scandium aluminum nitride (ScAl7N8) (Cm), point defect Pb_Al, ordered alloy, Wyckoff position 2a, coordinated by 4 N at an average distance of 1.91 Å / hybrid DFT (HSE06) (remark: spin-orbit coupling matters here, and is left out; a charge may not be stable; the host's gap may be too narrow; this method missed its lab check) / transition level above valence band (+1/0): 3.15 eV / transition level below conduction band (+1/0): 2.19 eV / transition level above valence band (0/-1): 3.37 eV / transition level below conduction band (0/-1): 1.97 eV / transition level above valence band (-1/-2): 5.16 eV / transition level below conduction band (-1/-2): 0.18 eV
HfO2 (Pca21), N on O's site next to Ta on Hf's site, in its lowest form at each charge / DFT (r2SCAN) (remark: its two charges lie on unlike sites or axes; not checked against measurements) / transition level above valence band (+1/0): 0.91 eV / pressure coefficient of the transition level's height above the valence band (+1/0): 2 meV/GPa / pressure coefficient of the transition level's depth below the conduction band (+1/0): 10 meV/GPa
alpha-quartz silicon(IV) oxide, V_O–V_Si center, most stable configuration of each charge state / HSEsol (remark: depends on the cell's size; not checked against measurements) / transition level above valence band (-1/-2): 3.99 eV / pressure coefficient of the transition level's height above the valence band (-1/-2): -434 meV/GPa / pressure coefficient of the transition level's depth below the conduction band (-1/-2): 538 meV/GPa
HfZrO4 (Pc), Al on Zr's site next to Ti on Hf's site, an ordered alloy, in its lowest form at each charge / DFT (r2SCAN) (remark: its two charges lie on unlike sites or axes; not checked against measurements) / transition level above valence band (-1/-2): 3.52 eV / pressure coefficient of the transition level's height above the valence band (-1/-2): 25 meV/GPa / pressure coefficient of the transition level's depth below the conduction band (-1/-2): -12 meV/GPa
indium aluminum arsenide (In3AlAs4) (P-43m), point defect Nb_Al, ordered phase of the alloy / DD-RSH-CAM (remark: spin-orbit coupling matters here, and is left out; less sure for a partly filled d or f shell) / transition level above valence band (+1/0): 0.49 eV / transition level below conduction band (+1/0): 0.67 eV
2H-aluminium nitride, point defect Cr_Al, total spin moment of 1 μB in the +2 charge state and 2 μB in the +1 charge state / DD-r2SCAN / transition level above valence band (+2/+1): 0.34 eV / transition level below conduction band (+2/+1): 6.31 eV
Co atom inserted into amorphous Zn2SiO4, average of the lowest-energy sites of the cells / DFT (r2SCAN) (remark: not checked against measurements; a learned potential made the glass; charge or spin leaves the guest in some cells) / transition level above valence band (+2/0): 2.29 eV
diamond cubic elemental silicon (Fd-3m), N_Si–Pt_Si center, total spin moment of 0 μB in the +1 charge state and 1 μB in the 0 charge state / hybrid DFT (HSE06) (remark: one charge is never the lowest (negative U)) / transition level above valence band (+1/0): 0.54 eV / transition level below conduction band (+1/0): 0.60 eV
cubic zinc telluride, point defect Fe_i / hybrid DFT (HSE06) (remark: a lower state may be missing; spin-orbit coupling matters here, and is left out; less sure for a partly filled d or f shell; a charge may not be stable; the guest may have taken a host atom's site; this method missed its lab check) / transition level above valence band (+1/0): 1.91 eV / transition level below conduction band (+1/0): 0.42 eV / transition level above valence band (0/-1): 2.01 eV / transition level below conduction band (0/-1): 0.32 eV
monoclinic zirconium oxide, point defect Ir_Zr, total spin moment of 1 μB in the -2 charge state and 0 μB in the -3 charge state / DD-r2SCAN (remark: one charge is never the lowest (negative U)) / transition level above valence band (-2/-3): 4.40 eV / transition level below conduction band (-2/-3): 1.61 eV
Ti atom inserted into amorphous HfO2, average of the lowest-energy sites of the cells / PBEsol on r2SCAN geometries (remark: not checked against measurements; a learned potential made the glass; an electronic state is unsure; this method may prefer other sites) / transition level above valence band (+3/+2): 2.65 eV
beta-trisilicon tetranitride, Ge_Si–P_Si center, net magnetization 1 μB (q = 0), 0 μB (q = -1), metastable geometry for q = -1 / DFT (r2SCAN) (remark: one charge is never the lowest (negative U); this method missed its lab check) / transition level above valence band (0/-1): 3.69 eV / transition level below conduction band (0/-1): 1.30 eV
an extra Y atom in amorphous SiO2 with one OH group to six Si, mean over cells' lowest sites / DD-PBE0 on r2SCAN geometries (remark: not checked against measurements; the glass is a bond-switching model) / transition level above valence band (+3/+1): 4.51 eV / transition level above valence band (+1/0): 8.27 eV
BN (boron nitride) (F-43m), point defect Au_B / hybrid DFT (HSE06) (remark: spin-orbit coupling matters here, and is left out; less sure for a partly filled d or f shell; the host's gap may be too narrow) / transition level above valence band (+1/0): 1.61 eV / transition level below conduction band (+1/0): 4.18 eV / transition level above valence band (0/-1): 2.67 eV / transition level below conduction band (0/-1): 3.12 eV
Al2SbAs (P-4m2), Br on As's site, an ordered alloy / DD-RSH-CAM (remark: spin-orbit coupling matters here, and is left out; a less sure level; may be too deep) / transition level above valence band (+2/+1): 1.13 eV / transition level below conduction band (+2/+1): 0.30 eV
tetragonal rutile tin(IV) oxide, point defect Bi_Sn, total spin moment of 1 μB in the 0 charge state and 0 μB in the -1 charge state / hybrid DFT (HSE06) / transition level above valence band (0/-1): 2.50 eV / transition level below conduction band (0/-1): 0.36 eV